r2SCAN+rVV10 predicts that the 1T-VSe2(10-13) surface (No. 164) (terminated by Se over Se, V and Se) has a moment within spheres of topmost atoms (V) of 0.76 μB.

r2SCAN+U gives the orthorhombic BaLa2NiO5(010) surface (No. 71) (terminated by 2 O over BaLa2NiO, from the bulk band edges) an electron affinity of 2.58 eV.

r2SCAN+rVV10 with HSE06 band edges gives a Vac_F center in triclinic BaSb2F12 (No. 2) (2i site, fractional coordinates 0.46, 0.78, 0.09, growth regime where this defect forms most readily) (remark: further charges may be stable) a formation energy with Fermi level in mid gap of 0.85 eV.

r2SCAN+U+rVV10 predicts that monoclinic CrICl2 (No. 12) has a sizes of spin moments (with spin-orbit coupling, Cr) of 2.83 μB.

r²SCAN gives the monoclinic Bi2NiCoO6(001) surface (No. 14) (terminated by 2 O over NiCo) a work function of 5.90 eV.

r2SCAN with HSE06 band edges predicts that a La_Sr center in triclinic SrSc2(SeO3)4 (No. 2) has an emission width at 300 K (hole capture at charge -1) of 0.70 eV.

r2SCAN+rVV10 gives a disordered solid solution of W0.65V0.35S2 (No. 160) a mean nearest neighbour distances (W–S) of 2.40 Å and a mean nearest neighbour distances (V–S) of 2.36 Å.

r²SCAN gives the hexagonal MgAuGa(11-21) surface (No. 189) (terminated by Au over Ga) a work function of 4.18 eV.

r²SCAN gives a dilute Ga impurity in orthorhombic MnB4 (No. 58) (remark: it replaces B; with a chemical potential of -0.09 eV for the replaced atom) a heat of solution from its element of 3.01 eV.

r2SCAN+rVV10 gives Na2Pd(OH)6 (P-3) a formation energy of -1.19 eV per atom.

HSE06 predicts that aluminum diffusing interstitially in zircon-type HfSiO4 (1+ charge state) has a migration barrier (in all three dimensions) of 1.82 eV.

r²SCAN predicts that the trigonal LaAgZnAs2(10-12) surface (No. 156) (terminated by As over Zn, from the bulk band edges) has an electron affinity of 3.68 eV.

r²SCAN gives the hexagonal UCo4B(10-12) surface (No. 191) (terminated by Co over CoB) a work function of 4.21 eV.

HSE06 predicts that a Pr_Sr center in tetragonal Sr2GaNbO6 (No. 87) (remark: further charges may be stable; 4f levels left out) has a transition level above valence band (+1/0) of 4.31 eV and a transition level below conduction band (+1/0) of 0.64 eV.

r²SCAN predicts that the cubic LiRhGa2(100) surface (No. 225) (terminated by half a layer of Ga over LiRh) has a tensile surface stress averaged over directions of 0.8 N/m.

r2SCAN with HSE06 band edges predicts that a Li_Cd center in orthorhombic CdGaON (No. 29) (Δμ from equilibrium with the host's decomposition products) has a formation energy with Fermi level in mid gap of 2.50 eV.